Computed values

PBEsol run on TaRhCo₂ in P4/mmm, +1.5% biaxial strain in the (100) plane (remark: without LO-TO splitting) finished: maximum zone-center phonon frequency (no LO-TO splitting) = 248 cm⁻¹
MACE-MPA-0 (machine-learned potential) run on PbHg₄Se₅ in Imm2 finished: lowest zone-center optical phonon frequency (negative if imaginary) = 13.45 cm⁻¹